With HSE06 on r²SCAN+rVV10 geometries, we obtain for m-phase HfO2 (P21/c) containing calcium at 6.25% and tungsten at 6.25% of all cations (cell and ions relaxed to zero stress, single Hf28Ca2W2O64 SQS cell) (remark: not checked against measurements) a computed band gap Eg (counting any defect levels) of 3.84 eV.
With r²SCAN+rVV10, we obtain for a metal-ferroelectric-metal stack of (111)-oriented Pca2_1 Hf0.5Zr0.5O2 and Rh(111) electrodes at zero bias (6 cation planes thick, ordered alloy, fcc Rh strained to fit the film, abrupt single-domain model, polarization counted from cubic fluorite, with 1 O removed for each outermost cation at its top interface, at the top electrode) (remark: this method missed its lab check; includes any change in the interface's bonding) an n-type Schottky barrier for P away from the electrode relative to P toward it of 0.30 eV and a λ_eff of the electrode/film interface of 0.043 Å.
Calculations on the band of the O-H stretch of OH bonded to Ru and Si (one mode per cell) at the reacting site before the step O-Ru(C5H5)* + HCOOH → O-Ru(O2CH)* + CpH (earlier: RuCp2 binds at O-H and loses Cp as CpH) on Q³ α-cristobalite SiO2(101) surface (4.9 SiOH nm⁻²) (slab model with a cell area of 1.6 nm²) with PBEsol (remark: not checked against measurements) yield an infrared intensity I⊥ (per cell, field perpendicular to the surface plane) of 7.7 km/mol.
With r2SCAN, we obtain for an O atom (neighbours Ga at 1.90 Å (which has 4 O), Zn at 1.99 Å (4 O), Zn at 2.07 Å (4 O), Zn at 2.10 Å (4 O); 2.2 Å from the defect) at an O vacancy (charge +2; the missing O was bonded to 2 Ga and 1 Zn; nearest metals Ga at 2.0 Å, Zn at 2.5 Å, Zn at 3.1 Å, Ga at 3.2 Å and Zn at 3.4 Å) in non-crystalline In–Ga–Zn oxide with [In]:[Ga]:[Zn] = 1:3:6 (remark: not checked against measurements; a learned potential made the glass; includes a lasting rearrangement of the glass; without the cell's charged background, about 0.2 eV higher per unit of positive charge; with the core hole its sign may differ) an initial-state O 1s core-level binding energy shift relative to the O average in the defect-free film of 1.04 eV and an initial-state O 1s core-level shift (CLS) from the same atom's binding energy in the pristine structure of 1.49 eV.
Calculations on the atomic F adsorbate on the Ti5Si3 (0001) facet terminated by both Si and Ti (F areal density 2.1 nm⁻², minimum-energy site) with BEEF-vdW on rescaled rev-vdW-DF2 geometries (remark: the same calculation in rev-vdW-DF2 missed its lab check on pure metals; not fully relaxed) yield a F adsorption energy relative to gas-phase HF − ½ H2, negative when exothermic of -2.55 eV.
Calculations on the reaction CH2NH* → CH2N* + H* on Al-terminated Ni2Al3(10-11) with harmonic transition-state theory on r²SCAN+rVV10//rev-vdW-DF2 (remark: the same calculation in rev-vdW-DF2 missed its lab check on barriers; the surface itself rearranges) yield a decadic logarithm of the forward rate coefficient in s⁻¹ at 200 °C of -3.0, a decadic logarithm of the forward rate coefficient in s⁻¹ at 300 °C of -0.1, a decadic logarithm of the forward rate coefficient in s⁻¹ at 400 °C of 1.9, a log10(k_rev/s⁻¹) at 300 °C, per site at unit coverages of -2.9 and a log10 of the reactive sticking coefficient at 300 °C of 0.0.
With HSE06, we obtain for Er on Ba's site in rhombohedral BaTiO3 in R3m (remark: a further charge may be stable; this method missed its lab check) a most positive stable charge of 1 e and a q_min (lowest stable charge state) of 0.00 e.
With HISS, we obtain for Mn on Y's site in C-type Y2O3 (on the Y site with 6 O neighbours at a mean 2.28 Å, net spin 4 μB at charge 0 and 5 μB at charge -1) a ΔQ in the one-dimensional configuration coordinate diagram (0/-1) of 3.14 amu^½ Å and a maximum atomic displacement between charge states 0 and -1 of 0.30 Å.
Calculations on Ni on Si's site near the interface of pseudomorphic Si0.75Ge0.25 on Si(001) (d = 1.9 Å into Si from interface 1, 4 bonded Si neighbours) with HSE06 (remark: one site in one model; shallow levels aren't counted) yield a lowest-energy charge state with the Fermi level at the Si0.75Ge0.25 valence band edge of 0.00 e and a charge state with the lowest formation energy for EF at the CBM of Si0.75Ge0.25 of -2 e.
Calculations on the reaction Rh(acac)(cod)* → Rh(cyclo[CH2CH2CHCHCH2CHCHCH])(acac)* + H* on Rh(211) precovered with 5.6 Al per nm² (1.78 nm² cell, acac: acetylacetonate, cod: 1,5-cyclooctadiene) with r²SCAN+rVV10//rev-vdW-DF2 (remark: the same calculation in rev-vdW-DF2 missed its lab check on clean surfaces' barriers; the slab's lower magnetic state isn't used) yield an apparent activation barrier, referenced to the gas-phase reactant of -2.65 eV.
Calculations on the reactant complex of the gas-phase protolysis Ni(EtCp)2 + HCOOH → Ni(EtCp)(HCOO) + EtCpH (triplet; EtCpH: 1-ethylcyclopentadiene) with r²SCAN-D4//ωB97X-D3(BJ) (remark: not checked against measurements) yield a H − H(separated reactants) at 298 K of -26.9 kJ/mol.
Calculations on the etch step (*F)(*O)2(*OH)GaF2 → the surface without it + GaF3(g) (GaF3 leaving; once the site has reacted with 3 HF) on β-Ga2O3(010) (clean surface) (lateral cell size: 1.37 nm²) with r²SCAN+rVV10 (remark: it's only for a move to another site; the saddle may be that of another motion; the surface is metastable, as it has a lower form) yield a zero-point correction to the activation barrier of -0.03 eV.
With r²SCAN on HSE06 geometries, we obtain for a B atom occupying a Si lattice site adjacent to a vanadium atom occupying a Si lattice site in 4H-SiC in P63mc (4H polytype, charge -1, spin 1/2, on the hexagonal site of Si and the quasi-cubic site of Si, about C1 symmetry, nucleus: Si with 4 C at 1.85 to 1.89 Å, 3.11 Å from the atom with the most spin) a spin density integrated over the atom's Voronoi cell of 0.012 electrons.
Calculations on the Zr_Si substitutional defect near the interface of Hf0.5Zr0.5O2(100) in its orthorhombic phase on amorphous SiO2 (1.1 Å deep in the a-SiO2 layer measured from interface 1, bonded to 4 O) with HISS (remark: one site in one model; the same calculation in HSE06 missed its lab check) yield an effective Hubbard correlation energy U of the defect at charge 0 of 4.95 eV.
Calculations on N on As's site at the Ga core of the 30° Shockley partial in GaAs in F-43m (Burgers vector 1/6⟨112⟩, line along ⟨110⟩, glide plane (111), core structure: glide set, with its core atoms paired along the line, one defect per 16.0 Å of line) with HSE06 on r²SCAN geometries (remark: not checked against measurements) yield a most stable charge state at the dislocation core with the Fermi level at mid-gap of 0.00 e and an equilibrium charge state q in the bulk for EF = E_VBM + Eg/2 of 0.00 e.
With r²SCAN on r²SCAN+rVV10 geometries, we obtain for a surface Hf atom (bonded to 6 O; 0.9 Å below the adsorbate-free surface's top heavy atom) beside reacted BF3 (split into BF2 (on Hf and O) and F (on Hf)) on clean m-HfO2(001) (surface coverage 0.95 nm⁻²) (remark: the surface is metastable, as it has a lower form; other products may be lower) an initial-state Bader charge of Hf (no core hole) of 2.61 e and a Bader charge of Hf with the core hole (hole charge included) of 2.75 e.
Calculations on the reaction Ru(cymene)(chd)* → Ru(cyclo[C(CH(CH3)2)CHCHC(CH2)CHCH])(chd)* + H* on Ru(0001) precovered with 7.5 O per nm² (1.59 nm² cell, chd: 1,3-cyclohexadiene, cymene: p-cymene) with harmonic transition-state theory on rev-vdW-DF2 (remark: this method missed its lab check on clean surfaces' barriers; any barrier to entering the layer is left out; may be too fast, as any rise to the separated fragments isn't counted) yield a log10 γ (reaction probability per gas-phase collision with the surface, no blocking by the layer, 300 °C) of -0.1.
With LDA, we obtain for tetragonal (P42/nmc) HfO2 with Y on 6.25% of the cation sites and V on 6.25% of the cation sites (stress-free, one quasi-random Hf28Y2V2O64 cell) (remark: not checked against measurements; the tetragonal cell is distorted, and is tetragonal only on average) an ε∞ (mean) of 5.32.
With HSE06 on r²SCAN geometries, we obtain for an excess Ir atom in non-crystalline ZrSiO4 (averaged over the lowest-energy site in each cell) (remark: not checked against measurements; a learned potential made the glass) a transition level ε(+3/+2) measured from the VBM of 2.11 eV, a transition level ε(+2/+1) measured from the VBM of 2.42 eV, a transition level ε(+1/0) measured from the VBM of 3.84 eV and a transition level ε(0/-1) measured from the VBM of 3.86 eV.
Calculations on an O atom (neighbours Zn at 1.95 Å (which has 4 O), Zn at 1.98 Å (4 O), Zn at 1.98 Å (4 O), Zn at 2.04 Å (4 O)) in non-crystalline In–Ga–Zn oxide with [In]:[Ga]:[Zn] = 2:1:3 (defect-free quenched configuration #4, spectral broadening 1 eV, measured ZnO peak used as the energy calibration standard) with LAK with a full core hole on r²SCAN geometries (remark: not checked against measurements; a learned potential made the glass) yield a σ_peak (O K-edge absorption, 1st of 2 peaks) of 1.09 Mb and a X-ray absorption cross-section σ at the 2nd of 2 O K-edge peaks of 0.40 Mb.
Calculations on an O atom (bonded to C and Al; accepting an H bond from N) of intact adsorbed AlMe2(OiPr) on Si(100)-(2×1) slab with one NH2 at the same end of every dimer in a row and one H at the opposite end (surface coverage 0.85 nm⁻²) with r²SCAN ΔSCF on r²SCAN+rVV10 geometries (remark: not checked against measurements) yield an O 1s core-level shift with respect to O bound to C and Al in gaseous dimethylaluminum isopropoxide of -2.13 eV, an initial-state part of the O 1s shift (relative to O bonded to C and Al in gaseous AlMe2(OiPr)) of -0.73 eV and a final-state (screening) part of the O 1s shift (relative to O bonded to C and Al in gaseous AlMe2(OiPr)) of -1.40 eV.
With r²SCAN+rVV10//rev-vdW-DF2, we obtain for the reaction Sc(MeCp)3(g) + 1/3 Si3H8(g) → ScSi(s) + 3 cyclo[C(CH2)CHCHCHCH](g) + 17/6 H2(g) (remark: this method missed its lab check, putting depositions too far uphill) a reaction energy (electronic) of 6.05 eV, a reaction free energy ΔG(T = 200 °C, pi = 1 bar for each gas) of 2.62 eV, a reaction free energy ΔG(T = 300 °C, pi = 1 bar for each gas) of 2.03 eV and a reaction free energy ΔG(T = 400 °C, pi = 1 bar for each gas) of 1.43 eV.
With ωB97M-V//ωB97X-D3(BJ), we obtain for the prereaction complex for the ligand exchange InF3(g) + GeH4(g) → InHF2(g) + GeH3F(g) (in the singlet electronic state) (remark: not checked against measurements) a H − H(separated reactants) at 298 K of -32.2 kJ/mol.
Calculations on a surface Zn atom (bonded to 3 F and O, and to O of the adsorbate; 1.3 Å below the adsorbate-free surface's top heavy atom) beside reacted hexafluoroacetylacetone (enol) (split into C5HF6O2 (on Zn) and H (on O)) on fluorinated ZnO(10-10) surface of wurtzite, 11.9 F per nm² (surface coverage 0.75 nm⁻²) with r²SCAN on r²SCAN+rVV10 geometries (remark: the surface is metastable, as it has a lower form; other products may be lower) yield an initial-state Bader charge of Zn (no core hole) of 1.46 e and a Bader charge of Zn with the core hole (hole charge included) of 2.07 e.
Calculations on hexagonal WSe2 (2H, P63/mmc) with 6.25% Cl occupancy of the Se site (2.0×10²¹ Cl atoms/cm³) (bulk layered structure, periodically repeated neutral impurities, r2SCAN+rVV10 lattice of the pure host, spin-orbit coupling not included) with HSE06 on r²SCAN+rVV10 geometries (remark: not checked against measurements; the mass is rough, as the band is strongly mixed) yield a folding-corrected band slope dE/dk at the Fermi surface relative to the undoped band's of 0.90.
With rev-vdW-DF2 on r²SCAN+rVV10 geometries, we obtain for the reaction Si-C + H2S → Si-SH + H-C of one molecule with one Si-C bond in SiCO glass without hydrogen (carbon content 9 at.%, represented by Si42C10O64) (lowest obtained in a survey of bonds of the same type) (remark: the same calculation in r2SCAN+rVV10 missed its lab check on reaction energies; the glass is a bond-switching model) a net reaction energy E_rxn (reference: molecule in vacuum and empty glass matrix, negative values favorable) of -1.83 eV.
With r²SCAN ΔSCF on r²SCAN+rVV10 geometries, we obtain for a surface O atom (bonded to 2 Al; 4.9 Å below the adsorbate-free surface's top heavy atom) beside reacted ZrCp(NMe2)3 (turned into C11H24N3Zr (with H from the slab, on O)) on amorphous Al2O3 surface at a coverage of 7.2 OH per nm² (surface coverage 0.45 nm⁻²) (remark: its lab check passed, but had no case like this; one small patch, and a learned potential made the glass; the surface is metastable, as it has a lower form; other products may be lower) an O 1s binding energy (referenced to the vacuum level of the adsorbate-free surface, calibrated to one measured line) of 534.59 eV, a binding energy offset of the oxygen 1s photoemission peak from the substrate's own peak of -1.44 eV, an O 1s CLS in the initial-state approximation, relative to the substrate peak of -1.33 eV and a final-state contribution to the O 1s core-level shift relative to the substrate peak of -0.11 eV.
Calculations on an O atom (of a hydroxyl; neighbours Ga at 1.92 Å (which has 6 O), Zn at 2.03 Å (5 O), In at 2.59 Å (6 O); H at 0.984 Å; 0.98 Å from the defect) at interstitial H (charge +1; as a hydroxyl; nearest metals Ga at 2.4 Å, Zn at 2.4 Å, Zn at 2.7 Å, In at 3.0 Å and In at 3.2 Å) in non-crystalline In–Ga–Zn oxide with [In]:[Ga]:[Zn] = 3:1:1 (spectrum broadened by 1 eV, photon energies calibrated using the experimental ZnO peak) with LAK with a full core hole on r²SCAN geometries (remark: not checked against measurements; a learned potential made the glass) yield a σ_peak (O K-edge absorption, 1st of 2 peaks) of 1.47 Mb and a X-ray absorption cross-section σ at the 2nd of 2 O K-edge peaks of 0.87 Mb.
With r²SCAN on HSE06 geometries, we obtain for Be on B's site in h-BN in P63/mmc (at the measured lattice, charge 0, spin 1/2, about C2v symmetry, nucleus: N with 3 B at 1.44 to 1.47 Å, 4.45 Å from the atom with the most spin) (remark: the sign means little, as η is near 1) a ¹⁴N nuclear quadrupole coupling constant of 0.60 MHz.
Calculations on HfF3* → HfF2* + F* on Hf/N-terminated HfN(100) with harmonic transition-state theory on r²SCAN+rVV10//rev-vdW-DF2 (remark: the same calculation in rev-vdW-DF2 missed its lab check on barriers) yield a decadic logarithm of the forward rate coefficient in s⁻¹ at 200 °C of 0.7, a decadic logarithm of the forward rate coefficient in s⁻¹ at 300 °C of 2.7, a decadic logarithm of the forward rate coefficient in s⁻¹ at 400 °C of 4.1 and a log10(k_rev/s⁻¹) at 300 °C, per site at unit coverages of 4.9.
Calculations on vacancy-assisted Ag migration in Ta2AlC in P63/mmc (Al-site substitutional–vacancy pair, vacancy also on the Al site) with optB86b-vdW on r²SCAN geometries (remark: the same calculation in r2SCAN missed its lab check; diffusion in real samples may be far faster) yield an activation energy of diffusion with equilibrium vacancies, referenced to bulk Al of 3.68 eV.
Calculations on Ca on Al's site next to Zr on Al's site in wurtzite AlN in P63mc (charge -1, spin 1/2, about Cs symmetry) with r²SCAN on HSE06 geometries yield a total aluminum spin population of 0.18 electrons, a total calcium spin population of 0.03 electrons, a total nitrogen spin population of 0.27 electrons and a total zirconium spin population of 0.51 electrons.